Computed values

* B3 AlAs, defect pair of a beryllium-for-aluminum substitution and hydrogen in an interstitial position, charge 0, atom: Be with 3 As at 2.23 Å, part of the defect: HSE06 ΔSCF on r2SCAN geometries (remark: such values missed their lab check, which had only other elements; one k-point can split like atoms by about 0.3 eV) Be 1s core-level binding energy shift relative to substitutional Be on the Al site in charge state -1 0.81 eV
* cubic BN, defect pair of a beryllium-for-boron substitution and an oxygen-for-nitrogen substitution, charge 0, atom: Be with 3 N at 1.63 Å and 1 O at 1.70 Å, part of the defect: PBEsol ΔSCF on r2SCAN geometries (remark: such values missed their lab check, which had only other elements) Be 1s core-level binding energy shift relative to substitutional Be on the B site in charge state -1 1.55 eV